Calculated properties

Sr3Ga2N4 (#15) (at 300 K) was studied in r2SCAN, where its wavenumber below which modes carry 50% of the heat in a polycrystal with 100 nm grains equals 66 cm-1 and its wavenumber below which modes carry 90% of the heat in a polycrystal with 100 nm grains equals 189 cm-1.